When the reaction CCO* → CO* + C* on Ir(111) precovered with 3.9 CO per nm² (simulation cell of 1.03 nm² in the surface plane) is calculated with rev-vdW-DF2 (remark: this method missed its lab check on clean surfaces' barriers), the activation barrier relative to the adsorbed reactant is 0.67 eV, the activation energy of the reverse reaction from the separately adsorbed products is 1.17 eV and the transition-state energy relative to that on the clean surface, both referenced to the gas phase is 0.34 eV. We ran optB88-vdW//rev-vdW-DF2 on the reaction NO* → N* + O* on Ni/Si-terminated NiSi(111) (remark: the same calculation in rev-vdW-DF2 missed its lab check) and found that its activation barrier relative to the adsorbed reactant is 0.11 eV.